r2SCAN predicts that a Ga atom (bonded to 4 O; 3.55 Å from the defect) at interstitial H (charge +1; as a hydroxyl; nearest metals Ga at 2.4 Å, Zn at 2.5 Å, Zn at 2.6 Å, In at 2.9 Å and Zn at 2.9 Å) in amorphous InGaZnO4 (cooled at 270 K/ps) (remark: not checked against measurements; a learned potential made the glass; includes a lasting rearrangement of the glass; without the cell's charged background, about 0.2 eV higher per unit of positive charge; with the core hole its sign may differ) has a Ga 1s XPS binding energy shift (initial-state approximation) referenced to the mean of all Ga sites in the defect-free film of -0.08 eV and an initial-state ΔBE(Ga 1s) vs. the same atom without the defect of -0.10 eV.